Simulation summary

Within r²SCAN+rVV10, cluster of 3 Mg atoms on Si(111) terminated by a single H on each top Si atom (lowest-energy 3D or upright configuration) (remark: the heaped form may be barely stable, or a saddle) is found to have a shortest Mg-Mg distance in the cluster of 3.19 angstrom, a distance to the nearest surface H atom of 2.98 angstrom, a net atomic charge summed over the cluster, Bader method of 0.18 e, a cluster net spin magnetic moment from Hirshfeld analysis of 0.0 μ_B and a binding energy of the cluster to the surface, relative to the free cluster in the same frozen geometry (positive if bound) of 0.25 eV. Within r²SCAN+rVV10, 3-atom Mg cluster on the W(110) surface (most stable of the structures adsorbed flat) is found to have a shortest Mg-Mg distance in the cluster of 3.20 angstrom, a distance to the nearest surface W atom of 2.75 angstrom, a net atomic charge summed over the cluster, Bader method of 3.46 e, a cluster net spin magnetic moment from Hirshfeld analysis of 0.0 μ_B and a binding energy of the cluster to the surface, relative to the free cluster in the same frozen geometry (positive if bound) of 7.12 eV.